At the DD-PBE0 on HSE06 geometries level, the In–Au complex (In_Si–Au_Si) in Si (charge state 0, S = 1, approximately C_3v symmetry) (remark: the ground state is unsure) shows a net unpaired spin on all gold atoms combined of 0.28 electrons, a net unpaired spin on all indium atoms combined of 0.02 electrons and a net unpaired spin on all silicon atoms combined of 1.70 electrons.